Calculated properties

With r2SCAN, we obtain for Tl2Ti4O9 (C2/m) a D_calc of 5.89 g/cm³, a decomposition energy (negative if stable) of 1 meV atom⁻¹ and a cohesion energy of 6.06 eV per atom.

With r2SCAN, we obtain for the (11-22) surface of Zr5InBi3 (P63/mcm) a work function of 3.93 eV.

Calculations on rhombohedral Ni2FeSbO6 (R3, no. 146) with r2SCAN yield a volume per atom of 10.4 A^3/atom.

With PBE0, we obtain for SrMg2O3 (Immm) a ΔHf of -2.74 eV per atom.